{"formula": "gaseous AlH(CF3)", "case": "name: hydrido(trifluoromethyl)aluminium", "xc": "ωB97M-V//ωB97X-D3(BJ)", "E(cation, rearranged minimum) − E(cation, neutral geometry) [eV]": -2.45, "energy of the optimised anion relative to the vertically formed anion [eV]": -0.44}
{"formula": "gaseous GeH2FCl", "case": "name: chlorofluorogermane", "xc": "ωB97M-V//ωB97X-D3(BJ)", "energy change on structural relaxation of the cation after vertical ionization [eV]": -0.30}